Computed values

* SnF₄(001) slab, reaction Sn(C2H5)3* + F* + Zn(C2H5)2(g) → Sn(C2H5)4* + ZnF(C2H5)(g) at a top Sn atom (originally bonded to 6 F), A = 1.65 nm² per surface cell: HSE06-D3(BJ)//r²SCAN+rVV10 (remark: not checked against measurements; a ligand is more a radical than an anion; a state is an ion pair, not a neutral adsorbed molecule; a state may be metastable; its electronic state is in doubt) reaction energy of the ligand's uptake 2.02 eV
* CoF₂(110) slab, reaction Co* + F* + Hacac(g) → Co(acac)* + HF(g) at a top Co atom (originally bonded to 5 F), A = 1.25 nm² per surface cell: HSE06-D3(BJ)//r²SCAN+rVV10 (remark: not checked against measurements) reaction energy of the ligand's uptake -0.56 eV
* ZnF₂(110) slab, reaction Zn(dmae)* + F* + Hdmae(g) → Zn(dmae)2* + HF(g) (dmae = 2-dimethylaminoethoxide) at a top Zn atom (originally bonded to 5 F), A = 1.65 nm² per surface cell: RPBE//r²SCAN+rVV10 (remark: not checked against measurements; a state may be metastable) reaction energy of the ligand's uptake 0.87 eV
* bare β-Ga2O3(010), reaction Ga(acnac)* + Hacnac(g) → Ga(acnac)2* + H* (on O) (acnac = 4-iminopent-2-en-2-olate) at a top Ga atom (originally bonded to 3 O), 1.37 nm² cell: r²SCAN+rVV10 (remark: not checked against measurements; the surface is metastable, as it has a lower form) reaction energy of the ligand's uptake -2.09 eV
* MgF2(110), reaction Mg* + F* + Hacnac(g) → Mg(acnac)* + HF(g) (acnac = 4-iminopent-2-en-2-olate) at a top Mg atom (originally bonded to 5 F), 1.58 nm² cell: ωB97M-V//r²SCAN+rVV10 (remark: not checked against measurements) reaction energy of the ligand's uptake -0.22 eV
* fluorinated anatase TiO₂(101) at an F density of 10.3 per nm², reaction Ti* + F* + H2(g) → TiH* + HF(g) at a top Ti atom (originally bonded to 4 O and 2 F), A = 1.16 nm² per surface cell: RPBE//r²SCAN+rVV10 (remark: not checked against measurements; a state may be metastable) reaction energy of the ligand's uptake 1.53 eV
* α-AlF₃(01-12), six-coordinated site, reaction Al* + F* + SiCl4(g) → AlCl* + SiFCl3(g) at a top Al atom (originally bonded to 6 F), A = 1.92 nm² per surface cell: r²SCAN+rVV10 (remark: not checked against measurements) reaction energy of the ligand's uptake -0.19 eV
* GaN(0001), with three F for every four top Ga atoms, reaction Ga* + F* + HNMe2(g) → Ga(NMe2)* + HF(g) at a top Ga atom (originally bonded to 3 N and 3 F), 1.40 nm² cell: r²SCAN+rVV10 (remark: not checked against measurements; the polar slab has an unscreened field) reaction energy of the ligand's uptake -0.07 eV
* fluorinated α-Al2O3(0001), with 10.2 F per nm², reaction Al* + F* + HBr(g) → AlBr* + HF(g) at a top Al atom (originally bonded to 3 F and 3 O), in a rebuilt form of the surface, 1.37 nm² cell: ωB97M-V//r²SCAN+rVV10 (remark: not checked against measurements; the surface has many rebuilt forms, and lower ones may exist) reaction energy of the ligand's uptake -0.06 eV
* LiF(100), reaction Li* + F* + H2O(g) → Li(OH)* + HF(g) at a top Li atom (originally bonded to 5 F), 1.18 nm² cell: HSE06-D3(BJ)//r²SCAN+rVV10 (remark: not checked against measurements) reaction energy of the ligand's uptake 0.93 eV
* fluorinated monoclinic ZrO2(-111), with 18.0 F per nm², reaction Zr(NMe2)* + F* + HNMe2(g) → Zr(NMe2)2* + HF(g) at a top Zr atom (originally bonded to 6 F; already out on the surface, 6.4 Å from its lattice site), in a rebuilt form of the surface, 1.33 nm² cell: ωB97M-V//r²SCAN+rVV10 (remark: not checked against measurements; includes a rearrangement of the surface; the surface has many rebuilt forms, and lower ones may exist; the surface is metastable, as it has a lower form) reaction energy of the ligand's uptake 0.96 eV
* Ni(111) with a single adatom, reaction Ni* + CH3COOH(g) → Ni(CH3COO)* + 0.5 H2(g) at the added Ni atom (originally bonded to 3 Ni), A = 1.30 nm² per surface cell: rev-vdW-DF2//r²SCAN+rVV10 (remark: not checked against measurements) reaction energy of the ligand's uptake -1.28 eV